First-principles data

formula; symmetry; method; formation energy [eV/atom]
Mg3Zn12SnSe16; I-4m2; r2SCANh; -0.94
Ti3GeO8; C222; r²SCAN; -2.92